Bi6O8S in R-3; r2SCAN0; computed band gap: 3.69 eV
La4Zr3ScBi2Sb2 in C2; HSE06; computed band gap: 0.00 eV
Na6Si2O7 in P2/c, +2% biaxial strain in the (001) plane, other dimensions held; HSE06; computed band gap: 4.83 eV
Ge2Sn2S3Te in Cm; HSE03; computed band gap: 0.35 eV
C6H2F4 in P21/c; M05-2X; computed band gap: 7.76 eV
GeIBr2 in C2/m, at 2 GPa; GW (G0W0@r2SCAN); computed band gap: 4.14 eV
CH4N2Te in P4/nmm; rev-vdW-DF2; computed band gap: 2.73 eV
Fe13CoIr2 in P4/mmm; HSE06; computed band gap: 0.00 eV
Ru2BC3 in Fmm2; PBEsol+DMFT; computed band gap: 0.00 eV
Ti2S3Te in P3m1, at 6 GPa; LDA+SOC; computed band gap: 0.00 eV
BaCaMnO4 in I4mm, at the lattice parameters of BaSrMnO4; PBEsol; computed band gap: 0.43 eV
Zn3PrBi2 in P-3m1, ε_biax = +2.4% in the (0001) plane; HSE06; computed band gap: 0.00 eV
SiC7 in Cm; HSE06; computed band gap: 2.79 eV
InSnCu2 in P-3m1, P-3m1 order with 50% unlike pairs; BEEF-vdW; computed band gap: 0.00 eV
Ir3Si2 in P-3m1, +2% biaxial strain in the (0001) plane, other dimensions held; HSE12s; computed band gap: 0.00 eV
ThRhSb in F-43m; HSE06; computed band gap: 1.22 eV